Simulation summary

## Sr₃MoO₆ [P2₁/c, No. 14], (100) biaxial strain, ε = +1%
r²SCAN results
strain energy Es: 1.330 meV atom⁻¹
avg. in-plane stress (+ = tension): 1.621 GPa

## Mg₄La₂PtAg [Amm2, No. 38]
HSE06 results
softest optical mode frequency at q = 0 (negative if unstable): 62.89 cm⁻¹

## Rb₃CoH₆ [Fm-3m, No. 225], (111) biaxial strain, ε = +1.2%
B1WC results
calculated direct band gap: 3.853 eV
median of the optical transition energies: 8.777 eV

## MnTiSb₂ [P-3m1, No. 164], parallel magnetic moments
r²SCAN results
net spin moment: 1.12 μ_B/atom

## CH₄N₂Se [Pmc2₁, No. 26], at 3 gigapascals
HSE06+D3 results
calculated direct band gap: 3.778 eV

## Pb4Zn3Se7 [R3m]
r²SCAN results
near-Fermi-level density of states (DOS, window half-width ≈ 0.4 eV): 0.056 states/eV per atom

## PdCoIn₄ [P4/mmm, No. 123]
HSE12s+SOC results
remark: doubtful: the run may have ended in a false, metastable or unconverged electronic or spin state
atomic volume: 21.5 Å^3/atom

## Ni₃B₂ [Immm, No. 71]
PBEsol results
near-Fermi-level density of states (DOS, window half-width ≈ 0.2 eV): 0.411 states/eV per atom

## C₂N₂S₃ [Pnma, No. 62]
rVV10 results
hole conductivity effective mass (directional harmonic mean): 2.742 m₀

## Ba₂EuSb₂ [P-3m1, No. 164]
PBEsol results
atomic volume: 39.8 Å^3/atom

## In2Ge2S7 [Fd-3m], at 8 GPa
r²SCAN results
atomic volume: 18.9 Å^3/atom

## O [P4₂/mnm, No. 136]
SCAN+rVV10 results
net spin moment: 1.00 μ_B/atom